First-principles data

r2SCAN+rVV10 with HSE06 band edges predicts that Fd-3m LaNi2(111) on Immm CsS(010) (remark: this method failed a lab check: a barrier's change between two metals on one substrate) has an n-type Schottky barrier height of 1.08 eV and a p-type Schottky barrier height of 1.62 eV.

r2SCAN+rVV10 with HSE06 band edges predicts that a TiAl(101)/BaO(110) stack has an n-type Schottky barrier height of 0.08 eV.

r2SCAN with HSE06 band edges gives a ZrAl₃/InGaAs₂(001) Schottky contact (remark: this method failed its lab check) an n-type Schottky barrier height of -0.18 eV and a p-type Schottky barrier height of 0.70 eV.

r2SCAN with HSE06 band edges predicts that a Pd/GaN(101̄0) Schottky contact (remark: this method failed its lab check) has an n-type Schottky barrier height of 1.60 eV and a p-type Schottky barrier height of 1.55 eV. In the lab, Pd on GaN shows a Schottky barrier for electrons of 0.91 eV (n-type) and a Schottky barrier for holes of 1.5 eV (chemically cleaned, air-exposed surface, SXPS).

r2SCAN with HSE06 band edges gives a LaSe/ZnO(0001̄) Schottky contact (remark: this method failed its lab check) an n-type Schottky barrier height of 1.07 eV and a p-type Schottky barrier height of 1.43 eV.

r2SCAN+rVV10 with HSE06 band edges predicts that a film of bcc Mo(100) on cubic Lu₂Ti₂O₇(100) (remark: this method failed a lab check: a barrier's change between two metals on one substrate) has an n-type Schottky barrier height of 0.48 eV and a p-type Schottky barrier height of 3.79 eV.

r2SCAN+rVV10 with HSE06 band edges gives ML WS₂ in contact with TiN(100) (remark: this method failed a lab check: a barrier's change between two contacts, against spectra) an n-type Schottky barrier height of 0.137 eV and a p-type Schottky barrier height of 1.929 eV.

r2SCAN+rVV10 with HSE06 band edges gives Mo(110) on GaPO4(01−12) (berlinite structure) an n-type Schottky barrier height of 2.52 eV.

r2SCAN with HSE06 band edges predicts that a MoIr/SiGe(100) Schottky contact (remark: this method failed its lab check) has an n-type Schottky barrier height of 0.86 eV and a p-type Schottky barrier height of 0.17 eV.

r2SCAN+rVV10 with HSE06 band edges gives monolayer WSSe (Se side down) on graphite (remark: this method failed a lab check: a barrier's change between two contacts, against spectra) an n-type Schottky barrier height of 1.188 eV and a p-type Schottky barrier height of 0.742 eV.

r2SCAN with hybrid band edges gives a-B₀.₉Al₀.₁O₁.₅/ML MoS₂ (remark: a learned potential made the glass; this method failed its lab check) an electron injection barrier of 3.479 eV and a hole injection barrier of 4.465 eV.

r2SCAN+rVV10 with HSE06 band edges predicts that a film of orthorhombic CaAg(001) on tetragonal PrOI(001) (remark: this method failed a lab check: a barrier's change between two metals on one substrate; 4f levels left out) has an n-type Schottky barrier height of 0.52 eV and a p-type Schottky barrier height of 3.80 eV.

hybrid DFT (HSE06) gives interfacial S_As in TiN(001)/In₀.₅Ga₀.₅As(001) (1.44·10¹⁴ at./cm²) (remark: the Fermi level reaches a band edge; an idealized interface; the same calculation in r2SCAN failed its lab check on Si and Ge) an electron SBH of -0.05 eV and a Schottky barrier height for holes of 0.68 eV.

r2SCAN with hybrid band edges predicts that a-B₀.₆Y₀.₄O₁.₂₉N₀.₁₄/Si₃Ge (remark: a learned potential made the glass; this method failed its lab check) has an electron injection barrier of 2.409 eV and a hole injection barrier of 3.536 eV.

r2SCAN+rVV10 with HSE06 band edges predicts that monolayer InSe on Ag(110) (remark: this method failed a lab check: a barrier's change between two contacts, against spectra) has an n-type Schottky barrier height of 0.104 eV and a p-type Schottky barrier height of 2.308 eV.

r2SCAN+rVV10 with HSE06 band edges gives ML HfS₂ in contact with Ni(111) (remark: this method failed a lab check: a barrier's change between two contacts, against spectra) an n-type Schottky barrier height of 0.335 eV and a p-type Schottky barrier height of 1.718 eV.

r2SCAN+rVV10 with HSE06 band edges gives a film of fcc Al(111) on tetragonal MgF₂(100) (remark: this method failed a lab check: a barrier's change between two metals on one substrate) an n-type Schottky barrier height of 2.13 eV and a p-type Schottky barrier height of 7.50 eV.

r2SCAN with hybrid band edges predicts that amorphous Sc0.6Ti0.4O1.7 on Ge (remark: a learned potential made the glass; this method failed its lab check) has an electron injection barrier of 1.758 eV and a hole injection barrier of 2.856 eV.

r2SCAN with HSE06 band edges gives ScSi on Si(110), with segregated Cl (remark: this method failed its lab check) an n-type Schottky barrier height of 0.38 eV and a p-type Schottky barrier height of 0.73 eV.

r2SCAN with hybrid band edges predicts that a-Al₀.₆Y₀.₄O₁.₅/GaN (remark: a learned potential made the glass; this method failed a lab check: barrier for electrons) has an electron injection barrier of 2.045 eV.

r2SCAN with HSE06 band edges predicts that Ta2Co on β-Ga2O3(010) (remark: this method failed its lab check) has an n-type Schottky barrier height of -0.05 eV and a p-type Schottky barrier height of 4.24 eV.

r2SCAN+rVV10 with HSE06 band edges gives a film of cubic CoSi(111) on hexagonal MoTe₂(0001) (remark: this method failed a lab check: a barrier's change between two metals on one substrate) an n-type Schottky barrier height of 0.39 eV and a p-type Schottky barrier height of 0.82 eV.

r2SCAN with hybrid band edges predicts that a-Be₀.₉Si₀.₁O₁.₁/GaN (remark: a learned potential made the glass; this method failed a lab check: barrier for electrons) has an electron injection barrier of 3.122 eV.

r2SCAN+rVV10 with HSE06 band edges gives a film of cubic RuAl(100) on trigonal Te(101̄0) (remark: this method failed a lab check: a barrier's change between two metals on one substrate) an n-type Schottky barrier height of 0.54 eV and a p-type Schottky barrier height of -0.13 eV.

r2SCAN with HSE06 band edges gives a Nb₃Ge/InGaAs₂(110) Schottky contact (remark: this method failed its lab check) an n-type Schottky barrier height of -0.12 eV and a p-type Schottky barrier height of 0.64 eV.

r2SCAN with HSE06 band edges predicts that a Mo/AlAs(110) Schottky contact (remark: this method failed a lab check: a barrier's change between two contacts on one III–V crystal; this method failed a lab check: a barrier's change between two nitrides or other such compounds on Si or Ge) has an n-type Schottky barrier height of 0.82 eV and a p-type Schottky barrier height of 1.17 eV.

r2SCAN with HSE06 band edges predicts that a ScGa₂/Si(100) Schottky contact (remark: this method failed its lab check) has an n-type Schottky barrier height of 0.17 eV and a p-type Schottky barrier height of 0.95 eV.

r2SCAN with HSE06 band edges predicts that a PdGa₅/GaN(0001) Schottky contact (remark: this method failed its lab check) has an n-type Schottky barrier height of 0.93 eV and a p-type Schottky barrier height of 2.22 eV.

r2SCAN with HSE06 band edges predicts that a Ru/AlGaSb₂(001) Schottky contact (remark: this method failed a lab check: a barrier's change between two contacts on one III–V crystal; this method failed a lab check: a barrier's change between two nitrides or other such compounds on Si or Ge) has an n-type Schottky barrier height of 0.61 eV and a p-type Schottky barrier height of 0.24 eV.

r2SCAN with HSE06 band edges predicts that a Ta₂Si/InAlP₂(001) Schottky contact (remark: this method failed its lab check) has an n-type Schottky barrier height of 1.01 eV and a p-type Schottky barrier height of 1.22 eV.

r2SCAN+rVV10 with HSE06 band edges gives I4/mmm Y2BiO2(101) on Fm-3m Cs2ZrCl6(100) (remark: this method failed a lab check: a barrier's change between two metals on one substrate) an n-type Schottky barrier height of 0.34 eV and a p-type Schottky barrier height of 4.58 eV.

DFT (r2SCAN) predicts that NiSi(001)/Si(001) junction with Pt replacing Ni at the interface (1.12·10¹⁴ at./cm²) (remark: an idealized interface; this method failed its lab check) has an electron SBH of 0.66 eV and a Schottky barrier height for holes of 0.12 eV.